Task: estimate the r²SCAN+rVV10 result for a surface O atom (bonded to H and In, and to In of the adsorbate; 0.8 Å above the adsorbate-free surface's top heavy atom) beside the adsorbed product of the step O-InMe2* + H2O → O-InMe(OH)* + CH4 (earlier: InMe3 binds at O-H and loses Me as CH4) on hydroxylated cubic bixbyite In₂O₃(111) (3.4 bridging OH/nm²) (coverage = 0.56/nm2) (remark: the product may have lower forms).
Answer: bond length O-H 0.97 Å, bond length O-In 2.20 Å and bond length O-In (to the adsorbate) 2.15 Å

Q: What does r²SCAN+rVV10 give for an O atom (bonded to H and C, and to Al of the surface; accepting an H bond from O, donating an H bond to O) of intact adsorbed EtOH on α-Al₂O₃ with a hydroxylated (1-102) facet carrying terminal OH at 4.1 nm⁻² and bridged OH at 4.1 nm⁻² (coverage = 0.82/nm2)?
A: The bond length O-H is 1.02 Å, the bond length O-C is 1.46 Å, the bond length O-Al (to the surface) is 1.93 Å, the hydrogen-bond length from H to its acceptor (accepted from O) is 2.25 Å, the hydrogen-bond length from H to its acceptor (donated to O) is 1.55 Å and the height above the adsorbate-free surface's top heavy atom is 0.2 Å.

Task: estimate the r²SCAN+rVV10 result for an O atom (bonded to H and P; donating an H bond to O; one of 2 alike) of intact adsorbed BuPO3H2 on monoclinic ZrO₂(-111) hydroxylated to 4.5 bridged OH groups/nm² (coverage = 0.75/nm2) (remark: at best metastable, as a reacted form is lower).
Answer: bond length O-H 1.04 Å, bond length O-P 1.56 Å, hydrogen-bond length from H to its acceptor (donated to O) 1.51 Å and height above the adsorbate-free surface's top heavy atom 2.0 Å